formula, system, method, ECN of Ba, average first-shell bond length of Ba [Å], ECN of Zr, average first-shell bond length of Zr [Å], ECN of O, average first-shell bond length of O [Å]
Ba-doped antipolar orthorhombic Pbca ZrO2 with 6.25% Ba on the cation sites and 3.12% charge-compensating O vacancies on the O sites, "film constrained in plane to the (001) net of the polar phase, biaxially strained by 0%, own lowest-energy orientation, alloy modeled by one Zr30Ba2O62 SQS", r²SCAN+rVV10, 7.3, 2.645, 6.5, 2.143, 3.2, 2.142